When P6_3mc ZnO with a substitutional Tl_Zn concentration of 5.9×10²⁰ cm⁻³ (1.39% of Zn sites) (periodic dopants in charge state q = 0, undoped lattice parameters from r2SCAN, w/o SOC) is calculated with LAK on r²SCAN geometries (remark: not checked against measurements; its carriers are neither clearly free nor bound), the total magnetic moment per dopant is 0.85 μB, the local magnetization on Tl is 0.22 μB and the magnetic moment on the neighbours of Tl is 0.39 μB.

When the band of the antisymmetric C-H stretch of CH3 bonded to N (the 2nd highest in wavenumber of 3 such; 3 modes per cell) at the reacting site after the step Si-H* + Hf(NMe2)4 → Si-Hf(NMe2)3* + HNMe2 on 4H-SiC(0001) with 1 ML of H atop the surface Si atoms (A_cell = 1.0 nm²) is calculated with DFT (PBEsol) (remark: not checked against measurements; the product may have lower forms; rough, from few k-points), the IR intensity per cell summed over both in-plane directions is 48 km/mol.

We ran r²SCAN+rVV10 on the reaction OH* + phenol → OPh* + H2O (surface group's replacement) on hydroxyl-covered β-Ga2O3(010) surface bearing 5.8 terminal and 5.8 bridging OH groups nm⁻² (lateral cell area of 1.37 nm²) and found that its zero-point energy correction to the activation energy from the adsorbed state is -0.12 eV, its ZPE correction to the transition state energy, referenced to the separated reactants is -0.11 eV, its zero-point vibrational energy (ZPVE) correction to the adsorption energy of the reactant before it reacts is 0.01 eV and its ZPE correction to the reaction energy, separated reactants → separated products is -0.11 eV.

When a 1,3-cyclohexadiene overlayer on iridium(100) (1.19 nm² cell, chd: 1,3-cyclohexadiene) is calculated with RPBE//rev-vdW-DF2 (remark: not checked against measurements), the average adsorption energy per adsorbate at a coverage of 0.8 nm⁻² (negative if bound) is -1.37 eV, the average adsorption energy per adsorbate at a coverage of 1.7 nm⁻² (negative if bound) is -1.33 eV, the average adsorption energy per adsorbate at a coverage of 2.5 nm⁻² (negative if bound) is -0.79 eV and the average adsorption energy per adsorbate at a coverage of 3.4 nm⁻² (negative if bound) is -0.51 eV.